Sc at the fcc Cu Σ17(410)[001] symmetric tilt grain boundary, Cu substitutional site, 1.5 Å off the boundary plane, 1 solute/0.79 nm² by r2SCAN (remark: this method missed its lab check) -> energy change on moving the solute from a substitutional site in bulk Cu to the segregation site -0.29 eV